First-principles data

r2SCAN predicts that a neutral Zn vacancy in YPd2Zn4 (P42/mnm) (28-atom cell) has an average displacement of first-nearest-neighbor atoms away from the defect site of -0.067 angstrom and a maximum atomic displacement in the host lattice of 0.357 angstrom. HSE06 gives a tin dopant on a calcium site in orthorhombic calcium metagermanate perovskite (substituted fraction x = 1/8) a computed E_LUMO − E_HOMO of 1.862 eV. LDA gives the (110) NaBH₃ surface (P1̄, triclinic) (11.2 Å thick film) an ionisation energy of 5.28 eV. HSE06 gives a cadmium dopant on a zinc site (site 1 of 6) in silver zinc indium sulfide (AgZn₃InS₅) (P1, triclinic) (substituted fraction x = 1/12) a substitutional energy of 0.42 eV.